ordered MgSn₀.₅Si₀.₂₅Ge₀.₂₅N₂ [P1] was studied in DFT (LDA) (remark: doubtful: it includes the strain energy of another functional's geometry), where its energy of mixing ΔE_mix (reference states: Mg₂SnGeN₄ and Mg₂SnSiN₄, both in space group Pc) equals 1.960 meV per atom.